Simulation summary

We ran rev-vdW-DF2//r2SCAN+rVV10 on bis(tert-butylimido)bis(dimethylamido)molybdenum adsorbed on a full inhibitor layer of butanal (bound by butanal → C4H7O* + ½ H2; 5.9 per nm²), less one molecule per cell, on clean Mo(110) (cell footprint 1.54 nm²) (remark: not checked against measurements) and found that its molecular E_ads, negative for exothermic adsorption is -0.63 eV.

When the aqueous cleavage of the Si-O bond of Si(OPO(OH)2)(OSiH3)2-OSiH3 (a cluster model of SiO2) by HF with H3O⁺ (associative reaction path, 1 M etchant as a preformed complex, 3 added explicit waters) is calculated with PBE0-D3(BJ)/SMD//B3LYP-D4 (remark: this method missed its lab check), the product-complex free energy at 25 °C, referenced to the free reactants is -9.4 kJ/mol.

We ran r2SCAN+rVV10 on the band of the Si-O stretch of OH bonded to Si (mixed with the bend of OH bonded to Si; motion of the slab's own bonds; 4 modes per cell) at the reacting site before the step O-H* + Hf(MeCp)2Me(OMe) → O-Hf(MeCp)2(OMe)* + CH4 on SiO2(101) (α-cristobalite, 4.9 single silanols/nm²) (cell covering 1.6 square nanometres) and found that its mean bond length ⟨r⟩ of the stretching bonds is 1.630 Å, its interatomic force constant along the bond axis, from the Cartesian Hessian is 26.4 eV/Å² and its contribution of the assigned motion to the band is 50 %.

We ran r2SCAN on an O atom (bonded to 3 In and 1 Zn at 2.08 to 2.24 Å) in a-InGaZnO4 cooled at a rate of 270 × 10¹² K/s (pristine, quenched model 2) (remark: such values missed their lab check; a learned potential made the glass) and found that its ¹⁷O QCC (C_Q) is 3.81 MHz and its EFG asymmetry parameter η is 0.21.

When the reaction Si-H* + Ru(chd)(CO)3 → Si-Ru(CO)3(chd·H)* (Ru(chd)(CO)3 = tricarbonyl(1,3-cyclohexadiene)ruthenium) on Si(100)-(2×1):H with one H per dimer atom (A = 1.18 nm², P = 10 Pa) is calculated with transition-state theory on rev-vdW-DF2//r2SCAN+rVV10 (remark: this method missed its lab check on sticking probabilities; the saddle may be that of another motion; with estimated vibrations), the Ea(from adsorbed state, 250 °C) in the Arrhenius rate law is 1.20 eV, the log10 of the rate constant from the adsorbed state in s⁻¹ at 250 °C is 2.0, the log10 of the rate constant of the reverse reaction in s⁻¹ at 250 °C is 4.2 and the log10 of the forward rate per site in s⁻¹ at 250 °C, ignoring the reverse reaction is -8.1.

We ran scalar-relativistic ωB97M-V on the isolated neutral Si–Zn diatomic system (lowest state found, head-on (180° c.m. scattering), c.m. energies) (remark: not checked against measurements) and found that its r_min(E = 1000 eV) is 0.4665 Å and its r_min(E = 3000 eV) is 0.3116 Å.

When zinc at an interstitial site (Zn(i)) in AlN (neutral charge state) is calculated with r2SCAN + T-matrix (remark: not checked against measurements), the resonant frequency of phonon–defect scattering is 2.6 THz.

We ran PBEsol on HfO2 in the polar orthorhombic Pca2_1 phase (coherently strained (011) film, -3% biaxial, single ferroelectric domain, 1-axis long, 3-axis parallel to the fluorite-referenced polarization) (remark: not checked against measurements) and found that its C44 is 87 GPa, its C55 is 103 GPa and its C66 is 149 GPa.